formula	case	theory	remark	¹⁷O quadrupolar coupling constant C_Q [MHz]
amorphous Ga-Zn oxide (Ga:Zn = 5:1)	O atom (bonded to 3 Ga; 2.79 Å from the defect) (the higher in coupling of 2 such) at an O vacancy holding one H (charge +1; as H on metal; the missing O was bonded to 3 Ga; nearest metals Ga at 1.7 Å, Ga at 2.3 Å, Ga at 2.5 Å, Ga at 2.9 Å and Ga at 3.3 Å)	HSE06 on r²SCAN geometries	such values missed their lab check; a learned potential made the glass	6.28